formula & symmetry & case & method & remark & result \\
\hline
body-centered cubic Ag$_3$PO$_4$ & - & biaxial ε$_∥$ = +2.25%, (001) plane & MACE-MPA-0+D3(BJ) (machine-learned potential) & - & energy relative to the unstrained cell 3.694 meV/atom; mean in-plane stress, positive in tension 1.912 GPa \\
Zr$_2$IrRu$_3$ & R$\bar{3}$m, #166 & biaxial ε$_∥$ = +0.75%, (0001) plane & rMS-RPBEl & - & energy relative to the unstrained cell 2.137 meV/atom; mean in-plane stress, positive in tension 2.938 GPa \\
BaSiO$_3$ & P2$_1$2$_1$2$_1$, #19 & biaxial ε$_∥$ = -3.6%, (100) plane & rigid-ion Morse (force field) & - & energy relative to the unstrained cell 11.70 meV/atom; mean in-plane stress, positive in tension -3.351 GPa \\
Na$_3$TaF$_8$ & C2/c, #15 & biaxial ε$_∥$ = -2%, (100) plane & PBEsol & - & energy relative to the unstrained cell 2.918 meV/atom; mean in-plane stress, positive in tension -1.550 GPa \\
CoSnO$_3$ & R$\bar{3}$, #148 & ε = -3% along [0001], all other strain components zero & PET-OMat-S (machine-learned potential) & - & energy relative to the unstrained cell 6.460 meV/atom; uniaxial stress, positive in tension -6.000 GPa \\
Ba$_2$CoZnO$_2$S$_2$ & P3m1, #156 & biaxial ε$_∥$ = +3.6%, (0001) plane & r²SCAN & doubtful & energy relative to the unstrained cell 17.18 meV/atom \\
Cs3MoO3H3 & R3 & +2% uniaxial strain along [1-100] & HSE06 & doubtful: the cell's symmetry or starting geometry may have kept it from a lower structure & energy relative to the unstrained cell 1.151 meV/atom; uniaxial stress, positive in tension 0.407 GPa \\
RhNiAgIn$_3$ & Amm2, #38 & biaxial ε$_∥$ = -2%, (001) plane & SevenNet-0 (machine-learned potential) & - & energy relative to the unstrained cell 5.623 meV/atom; mean in-plane stress, positive in tension -2.656 GPa \\
Mn$_2$CuAu$_3$ & Cmmm, #65 & [001]–[100] shear strain: +3.6% & MACE-MPA-0 (machine-learned potential) & doubtful: it relaxed to a cell whose proportions differ from the given one's by over 8% & energy relative to the unstrained cell 4.433 meV/atom; shear stress 2.425 GPa \\
Ni9GeSb2 & P4/mmm & -3% uniaxial strain along [001], other dimensions held & PET-OMat-S (machine-learned potential) & - & energy relative to the unstrained cell 9.070 meV/atom; uniaxial stress, positive in tension -8.066 GPa \\
Magnéli phase W$_{10}$O$_{29}$ & - & [001]–[010] shear strain: +3.6% & HISS & doubtful: the cells may differ in a second way, such as a distortion that only some of them made, so their differences needn't come from the stated change & energy relative to the unstrained cell 3.260 meV/atom \\
8H-SiC & P63mc & +1.8% shear strain between [11-20] and [1-100] & Tersoff (force field) & - & energy relative to the unstrained cell 1.889 meV/atom; shear stress 3.247 GPa \\
Sr$_4$In$_2$Zn$_6$Sn$_3$Ge$_5$ & Fmm2, #42 & biaxial ε$_∥$ = -1.5%, (001) plane & r2SCAN+rVV10 & - & energy relative to the unstrained cell 4.133 meV/atom; mean in-plane stress, positive in tension -2.013 GPa \\
SrZrSe3 & Pnma & +1% uniaxial strain along [001] & MACE-MPA-0 (machine-learned potential) & - & energy relative to the unstrained cell 0.516 meV/atom; uniaxial stress, positive in tension 0.622 GPa \\
In$_3$Ga$_4$SbAs$_6$ & Cm, #8 & biaxial ε$_∥$ = -2%, (001) plane & PET-OMat-S (machine-learned potential) & - & energy relative to the unstrained cell 7.530 meV/atom; mean in-plane stress, positive in tension -2.263 GPa \\
B20 CrGe & - & -0.75% [111] uniaxial strain & r²SCAN & doubtful & energy relative to the unstrained cell 0.498 meV/atom; uniaxial stress, positive in tension -1.389 GPa \\
Y$_7$In$_2$Se$_3$ & C2/m, #12 & biaxial ε$_∥$ = -1.5%, (001) plane & PET-OMAD-S (machine-learned potential) & - & energy relative to the unstrained cell 3.281 meV/atom; mean in-plane stress, positive in tension -1.341 GPa \\
GeSb$_2$Te$_4$ & R$\bar{3}$m, #166 & biaxial ε$_∥$ = +4.5%, (0001) plane & PET-OMat-S (machine-learned potential) & - & energy relative to the unstrained cell 13.54 meV/atom; mean in-plane stress, positive in tension 1.472 GPa \\
CsGaSe3 & Cc & +1.5% shear strain between [100] and [010] & PET-OMat-S (machine-learned potential) & - & energy relative to the unstrained cell 0.048 meV/atom; shear stress 0.047 GPa \\
CuNbO$_3$ & C2/m, #12 & ε = +4.5% along [100], all other strain components zero & SevenNet-0 (machine-learned potential) & - & energy relative to the unstrained cell 6.894 meV/atom; uniaxial stress, positive in tension 3.441 GPa \\
Ga3Al2P4Sb & Imm2 & +4.5% biaxial strain in the (001) plane, other dimensions held & PBEsol & - & energy relative to the unstrained cell 42.80 meV/atom; mean in-plane stress, positive in tension 6.461 GPa \\
Sn$_3$Sb$_2$Se$_6$ & P$\bar{3}$1m, #162 & [11$\bar{2}$0]–[0001] shear strain: +1.5% & PET-MAD-S 1.6 (machine-learned potential) & - & energy relative to the unstrained cell 0.572 meV/atom; shear stress 0.405 GPa \\
CO$_2$ & Pa$\bar{3}$, #205 & -1.5% [110] uniaxial strain & rev-vdW-DF2 & - & energy relative to the unstrained cell 0.332 meV/atom; uniaxial stress, positive in tension -0.213 GPa \\
4H-Ag & - & +1% [11$\bar{2}$0] uniaxial strain & GFN1-xTB (tight binding) & - & energy relative to the unstrained cell 0.558 meV/atom; uniaxial stress, positive in tension 0.789 GPa \\
GeSi$_5$ & P2/c, #13 & biaxial ε$_∥$ = +2%, (001) plane & GFN1-xTB (tight binding) & - & energy relative to the unstrained cell 6.756 meV/atom; mean in-plane stress, positive in tension 2.353 GPa \\
layered perovskite Ca$_3$Ti$_2$O$_7$ & - & biaxial ε$_∥$ = +0.75%, (001) plane & rigid-ion Morse (force field) & - & energy relative to the unstrained cell 1.157 meV/atom; mean in-plane stress, positive in tension 2.048 GPa \\
Zr$_2$Ti$_5$C$_3$N$_4$ & R3m, #160 & biaxial ε$_∥$ = -1.2%, (0001) plane & PET-OMat-S (machine-learned potential) & - & energy relative to the unstrained cell 4.795 meV/atom; mean in-plane stress, positive in tension -6.018 GPa \\
RuCuAl$_4$ & P4/mmm, #123 & biaxial ε$_∥$ = +1.5%, (001) plane & r²SCAN & doubtful & energy relative to the unstrained cell 3.565 meV/atom \\
ordered Si$_{0.375}$Ge$_{0.625}$ & R3m, #160 & biaxial ε$_∥$ = +3%, (0001) plane & MACE-MPA-0 (machine-learned potential) & - & energy relative to the unstrained cell 20.03 meV/atom; mean in-plane stress, positive in tension 4.552 GPa \\
SrSb4O6Br2 & I4/mmm & +0.75% biaxial strain in the (001) plane & SevenNet-l3i5+D3(BJ) (machine-learned potential) & - & energy relative to the unstrained cell 0.941 meV/atom; mean in-plane stress, positive in tension 1.131 GPa \\
HfNb$_2$MoC$_4$ & C2/m, #12 & ε = +1.5% along [001], all other strain components zero & PET-MAD-S 1.6 (machine-learned potential) & - & energy relative to the unstrained cell 3.461 meV/atom; uniaxial stress, positive in tension 6.438 GPa \\
BaCu4P2 & R-3m & -3% biaxial strain in the (0001) plane & r²SCAN & doubtful & energy relative to the unstrained cell 20.82 meV/atom \\